Simulation summary

DD-PBE0 run on O-site F dopant in low-density a-InGaZnO4 (4.75 g/cc) (remark: a learned potential made the glass; not checked against measurements) finished: SD over sites of the energy of incorporation from ½F2 into an existing oxygen vacancy (charge 0 before, +1 after, Fermi level at the conduction band edge) = 0.42 eV
DD-PBE0 run on nitrogen-on-oxygen substitutional defect in amorphous indium-gallium-zinc oxide (In:Ga:Zn molar ratio of 3:1:1) (remark: a learned potential made the glass; not checked against measurements, and a related check on crystals missed) finished: SD over sites of the energy of incorporation from ½N2 into an existing oxygen vacancy (charge 0 before, -1 after, Fermi level at the conduction band edge) = 0.60 eV